vacancy-compensated Gd-doped HfO2 (monoclinic, P21/c) with 6.25% Gd on cation sites and 1.56% vacancies on O sites, clamped to the polar phase's (111) plane at +1% biaxial strain, in its own lowest orientation, one quasi-random Hf30Gd2O63 cell
functional: r2SCAN+rVV10
remark: the monoclinic phase is strongly distorted
average QTAIM atomic charge of Gd: 2.22 e
average QTAIM atomic charge of Hf: 2.73 e
average QTAIM atomic charge of O: -1.37 e

antipolar o-Hf0.5Zr0.5O2 (Pbca) with 6.25% Gd cation substitution compensated by 1.56% vacancies on the O sublattice, clamped to the polar phase's (001) plane at -1% biaxial strain, in its own lowest orientation, one quasi-random Hf15Zr15Gd2O63 cell
functional: r2SCAN+rVV10
average QTAIM atomic charge of Gd: 2.19 e
average QTAIM atomic charge of Hf: 2.73 e
average QTAIM atomic charge of Zr: 2.68 e
average QTAIM atomic charge of O: -1.36 e